{"formula": "S₂Zr", "sg": "P6₃mc", "case": "Hf_Zr, 1 in 8", "xc": "r2SCAN+D3(BJ)", "lattice constant a [Å]": 3.671, "lattice constant c [Å]": 11.81, "mean distance from the doped site to its 6 nearest neighbours [Å]": 2.544, "change in volume per atom [%]": -0.217}
{"formula": "Ca2SnO4", "sg": "Pbam", "case": "Mg substituting for Sn, 1 in 4", "xc": "DFT (PBEsol)", "calculated widest gap near the Fermi level [eV]": 2.892, "calculated gap between filled and empty levels [eV]": 0.000, "experiment": "undoped Ca2SnO4 (Pbam): band gap = 5.05 eV"}
{"formula": "Lu2ZrO5", "case": "(001) film, about 11 Å thick (on the ordered crystal's own axes)", "xc": "DFT (PBEsol)", "lattice constant a [Å]": 4.043, "lattice constant b [Å]": 10.90, "mean distance to the nearest neighbour [Å]": 2.063, "height between the outermost atoms [Å]": 8.963}
{"formula": "Ag3AsS4", "sg": "Pmn21", "case": "(100) surface, 7.7 Å film", "xc": "DFT (PBEsol)", "ionization energy [eV]": 5.8}